First-principles data

Calculations on interstitial vanadium (V, which isn't a vacancy) in diamond-cubic Ge (Fd-3m) (at the measured lattice, charge +1, spin 2, about Td symmetry, nucleus: Ge with 4 Ge at 2.45 Å, 6.33 Å from the atom with the most spin, mean of 24 alike) with HSE06 (remark: a mean over unlike nuclei or directions; the isotropic part lacks core polarization) yield an isotropic hyperfine coupling A_iso of the ⁷³Ge nucleus of -0.43 MHz and a uniaxial part (A∥ − A_iso)/2 of the Ge-73 hyperfine tensor of -0.04 MHz.